Simulation summary

At the r²SCAN level, K2AgPdF6 (Fm-3m, no. 225) shows an abs. cross section per particle volume (small sphere in water, 400–700 nm) of 30 μm²/μm³ and an abs. cross section per particle volume (small sphere in water, 700–1350 nm) of 18 μm²/μm³.